Computed values

IrGa (space group C2/m, #12) was studied in r²SCAN, where its mean Bader charge on iridium atoms equals -0.85 e and its mean Bader charge on gallium atoms equals 0.85 e.
HfTaAlC (space group P-6m2, #187) was studied in r²SCAN, where its mean Bader charge on hafnium atoms equals 1.50 e, its mean Bader charge on tantalum atoms equals 1.11 e, its mean Bader charge on aluminum atoms equals -0.54 e and its mean Bader charge on carbon atoms equals -2.08 e.
BaIr6Al12 (space group R-3m, #166) was studied in r²SCAN, where its mean Bader charge on barium atoms equals 1.23 e, its mean Bader charge on iridium atoms equals -3.91 e and its mean Bader charge on aluminum atoms equals 1.85 e.
Within r²SCAN, HfTi2Rh5 (space group Pbam, #55) is found to have a mean Bader charge on hafnium atoms of 1.67 e, a mean Bader charge on titanium atoms of 1.52 e and a mean Bader charge on rhodium atoms of -0.94 e.
Sc4Ga5Si2 (space group P2/m, #10) was studied in r²SCAN, where its mean Bader charge on scandium atoms equals 1.49 e, its mean Bader charge on gallium atoms equals -0.73 e and its mean Bader charge on silicon atoms equals -1.15 e.
BiFeSc2O6 (space group R3, #146) was studied in r2SCAN+U, where its mean Bader charge on bismuth atoms equals 1.90 e, its mean Bader charge on iron atoms equals 1.91 e, its mean Bader charge on scandium atoms equals 2.10 e and its mean Bader charge on oxygen atoms equals -1.33 e.
Within r²SCAN, TiTaAuC (space group R3m, #160) is found to have a mean Bader charge on titanium atoms of 1.54 e, a mean Bader charge on tantalum atoms of 1.59 e, a mean Bader charge on gold atoms of -1.06 e and a mean Bader charge on carbon atoms of -2.07 e.
Within r²SCAN, Ba2LaRh4Sb3 (space group P-4m2, #115) is found to have a mean Bader charge on barium atoms of 1.24 e, a mean Bader charge on lanthanum atoms of 1.27 e, a mean Bader charge on rhodium atoms of -0.78 e and a mean Bader charge on antimony atoms of -0.21 e.
Nb4SiC3 MAX phase was studied in r²SCAN, where its mean Bader charge on niobium atoms equals 1.59 e, its mean Bader charge on silicon atoms equals -0.88 e and its mean Bader charge on carbon atoms equals -1.83 e.
C33H34BLiN2O6 (space group P1, #1) was studied in r2SCAN+rVV10, where its mean Bader charge on lithium atoms equals 0.90 e, its mean Bader charge on boron atoms equals 2.31 e, its mean Bader charge on carbon atoms equals 0.17 e, its mean Bader charge on oxygen atoms equals -1.31 e, its mean Bader charge on nitrogen atoms equals -1.30 e and its mean Bader charge on hydrogen atoms equals 0.05 e.
La2Pd3PtGe4 (space group P-4m2, #115) was studied in r²SCAN, where its mean Bader charge on lanthanum atoms equals 1.62 e, its mean Bader charge on palladium atoms equals -0.75 e, its mean Bader charge on platinum atoms equals -1.01 e and its mean Bader charge on germanium atoms equals 0.00 e.
Ba6P3Br2Cl (space group P-3m1, #164) was studied in r2SCAN+rVV10, where its mean Bader charge on barium atoms equals 1.37 e, its mean Bader charge on phosphorus atoms equals -1.89 e, its mean Bader charge on bromine atoms equals -0.85 e and its mean Bader charge on chlorine atoms equals -0.87 e.
Y2O2S (space group Immm, #71) was studied in r²SCAN, where its mean Bader charge on yttrium atoms equals 2.17 e, its mean Bader charge on oxygen atoms equals -1.45 e and its mean Bader charge on sulfur atoms equals -1.44 e.
Within r²SCAN, Rh8AuB5 (space group C2/m, #12) is found to have a mean Bader charge on rhodium atoms of -0.10 e, a mean Bader charge on gold atoms of -0.31 e and a mean Bader charge on boron atoms of 0.23 e.
Within r²SCAN, LiLaOTe (space group P4/nmm, #129) is found to have a mean Bader charge on lithium atoms of 0.87 e, a mean Bader charge on lanthanum atoms of 2.04 e, a mean Bader charge on oxygen atoms of -1.36 e and a mean Bader charge on tellurium atoms of -1.55 e.
Nb2NiSe2S4 (space group C2/m, #12) was studied in r2SCAN+rVV10, where its mean Bader charge on nickel atoms equals 0.49 e, its mean Bader charge on niobium atoms equals 1.81 e, its mean Bader charge on selenium atoms equals -0.63 e and its mean Bader charge on sulfur atoms equals -0.71 e.